DFT results

At the rev-vdW-DF2 level, RhCl(PF3)2 on Rh(111) with 5.1 preadsorbed O atoms per nm² (1.57 nm² cell) shows a shortest bond from adsorbate Rh to surface Rh of 2.59 Å, a shortest bond from adsorbate Cl to surface Rh of 2.37 Å, a Rh-Cl bond length within the adsorbate of 2.51 Å, a longest Rh-P bond length within the adsorbate of 2.20 Å and a F-P bond length within the adsorbate of 1.57 Å.